Calculated properties

amorphous InGaZnO4 of low density (4.75 g/cm³), H atom (neighbours Ga at 1.61 Å (which has 3 O), In at 2.21 Å (5 O); nearest O at 2.68 and 2.79 Å) at interstitial H (charge -1; as H on metal; nearest metals Ga at 1.6 Å, In at 2.2 Å, Zn at 3.5 Å, Zn at 3.8 Å and In at 4.0 Å) by LAK on r2SCAN geometries (remark: such values missed their lab check, which had only other elements; a learned potential made the glass; usually not the lowest form at this charge) → ²H quadrupole coupling constant C_Q 0.062 MHz, electric field gradient asymmetry parameter 0.36